Simulation summary

1. zinc-blende gallium monophosphide, diffusion of interstitial As, path: the lowest for long-range travel, charge +1: DFT (r2SCAN) (remark: a rival form or path lies close; it may have changed its form; not checked against measurements) E<sub>m</sub> at -2% biaxial (001) in-plane strain, most favourable orientation 1.147 eV, lowest migration barrier over all orientations with uniaxial stress along [110] giving -1% strain 0.967 eV